When SbWAs₃ (space group R3̄c) is calculated with LDA (remark: doubtful: it includes the strain energy of another functional's geometry), the formation energy is 0.25 eV/atom.